* a-InGaZnO4 (low density, 5.53 g/cc), O atom (neighbours Zn at 1.93 Å (which has 5 O), Zn at 1.95 Å (5 O), Ga at 1.98 Å (5 O), Zn at 2.36 Å (5 O)), pristine, quenched model 5, 1 eV broadening, energies calibrated against the measured ZnO peak: LAK with a full core hole on r2SCAN geometries (remark: not checked against measurements; a learned potential made the glass) absolute height of the 1st of 3 peaks in the oxygen K-edge absorption spectrum 1.01 Mb, O K-edge XANES peak height (absolute cross section, 2nd of 3 peaks) 0.64 Mb, O K-edge XANES intensity at the top of peak 3 of 3 (as a cross section) 0.71 Mb
* In-Zn-O in the amorphous phase (In:Zn at. ratio 2:1), O atom (neighbours Zn at 1.95 Å (which has 4 O), Zn at 2.02 Å (5 O), In at 2.18 Å (5 O), In at 2.44 Å (6 O)), pristine, quenched model 8, 1 eV broadening, energies calibrated against the measured ZnO peak: LAK with a full core hole on r2SCAN geometries (remark: not checked against measurements; a learned potential made the glass) absolute height of the 1st of 3 peaks in the oxygen K-edge absorption spectrum 1.04 Mb, O K-edge XANES peak height (absolute cross section, 2nd of 3 peaks) 0.82 Mb, O K-edge XANES intensity at the top of peak 3 of 3 (as a cross section) 0.62 Mb